Simulation summary

r2SCAN+SOC predicts that the orthorhombic Pt5In2 (110) surface in Cccm, #66 (t_film = 11.9 Å) has a density of states within about 0.2 eV of the Fermi energy of 0.536 states/eV per atom.

mBEEF gives a film, in (10-11) orientation, of Fe3SnGe (thickness ≈ 8 Å, indices referred to the ordered cell, Os substituted for the outermost Fe) a density of states within about 0.2 eV of the Fermi energy of 0.586 states/eV per atom, a spin polarization near the Fermi level of -11.27 % and a maximum local spin moment of 2.414 Bohr magnetons.

r²SCAN predicts that the stannite copper iron tin sulphide (100) surface (t_film = 13.5 Å) (remark: not the ground state) has a density of states within about 0.2 eV of the Fermi energy of 0.298 states/eV per atom, a spin polarization near the Fermi level of 46.52 % and a maximum local spin moment of 3.429 Bohr magnetons.

r2SCAN+rVV10 predicts that Mg4Sc5Rh in P4/mmm (remark: doubtful) has a density of states within about 0.2 eV of the Fermi energy of 0.796 states/eV per atom.

OFR2 gives orthorhombic HfTaW2Si2 in Fmm2, #42 a density of states within about 0.2 eV of the Fermi energy of 0.717 states/eV per atom.

r2SCAN+SOC predicts that trigonal Y2ZrZn3 in P-3m1, #164 has a density of states within about 0.2 eV of the Fermi energy of 0.877 states/eV per atom.

HSE06 predicts that the rhombohedral NiCu3Al3 (11-20) surface in R3m, #160 (t_film = 5.4 Å) has a density of states within about 0.2 eV of the Fermi energy of 0.307 states/eV per atom.

r2SCAN+D3(BJ)-ATM gives the orthorhombic CaCuO2 (110) surface in Cmmm, #65 (t_film = 13.5 Å) a density of states within about 0.2 eV of the Fermi energy of 0.552 states/eV per atom.

optB88-vdW predicts that a (110) film of PtAl (about 9 Å thick, with Si for the outermost Al) has a density of states within about 0.2 eV of the Fermi energy of 0.409 states/eV per atom.

LDA gives tetragonal Y4ScCu5 in P4/mmm, #123 a density of states within about 0.2 eV of the Fermi energy of 0.639 states/eV per atom.

PBEsol predicts that a (111) film of Hf3Si (about 7 Å thick) has a density of states within about 0.2 eV of the Fermi energy of 1.212 states/eV per atom.

AM05 gives the monoclinic Sc2Ni2Si (010) surface in C2/c, #15 (t_film = 10.0 Å) a density of states within about 0.2 eV of the Fermi energy of 0.750 states/eV per atom.

HSE06 predicts that the (11-20) surface of CaYSeS in R3m (5.9 Å film) has a density of states within about 0.2 eV of the Fermi energy of 0.334 states/eV per atom.

HSE12s gives the tetragonal Y5SnS4 (110) surface in I4/m, #87 (t_film = 12.5 Å) a density of states within about 0.2 eV of the Fermi energy of 0.380 states/eV per atom.

v2-sregTM predicts that cubic Ba2AuCu in Fm-3m, #225 has a density of states within about 0.2 eV of the Fermi energy of 0.946 states/eV per atom and a mean Fermi velocity ⟨vF⟩ of 4.694 10⁵ m/s.

PBEsol gives the (100) surface of Au3InSbBi in P21/m (14.8 Å film) a density of states within about 0.2 eV of the Fermi energy of 0.404 states/eV per atom.

HSE06 gives the tetragonal CuZn8 (100) surface in I4/mmm, #139 (t_film = 8.0 Å) (remark: doubtful) a density of states within about 0.2 eV of the Fermi energy of 0.311 states/eV per atom.

GAM gives the tetragonal LaRhGeO (100) surface in P4/nmm, #129 (t_film = 4.1 Å) (remark: doubtful: the k-mesh, or the interpolation on it, may be too coarse) a density of states within about 0.2 eV of the Fermi energy of 0.113 states/eV per atom.

HSE06 predicts that the monoclinic BaIrCu (100) surface in C2/m, #12 (t_film = 10.6 Å) has a density of states within about 0.2 eV of the Fermi energy of 0.345 states/eV per atom.

r²SCAN gives the orthorhombic ScNiP (001) surface in Pnma, #62 (t_film = 10.5 Å) a density of states within about 0.2 eV of the Fermi energy of 0.531 states/eV per atom.

EV93 predicts that the (100) surface of CaMg2Cu4 in I4/mcm (7.7 Å film) (remark: doubtful) has a density of states within about 0.2 eV of the Fermi energy of 0.370 states/eV per atom.

r2SCAN+D3(BJ) gives an isolated sheet of monoclinic HfTa2TiSe8 in Cm, #8 (layer number N = 1) a density of states within about 0.2 eV of the Fermi energy of 0.440 states/eV per atom.

r2SCAN+D3(BJ) gives tetragonal VTe4 in P4/nbm, #125 a density of states within about 0.2 eV of the Fermi energy of 0.162 states/eV per atom, a spin polarization near the Fermi level of 34.28 % and a maximum local spin moment of 1.791 Bohr magnetons.

HSE03 predicts that the trigonal TiMo2 (0001) surface in P-3m1, #164 (t_film = 8.3 Å) has a density of states within about 0.2 eV of the Fermi energy of 0.874 states/eV per atom.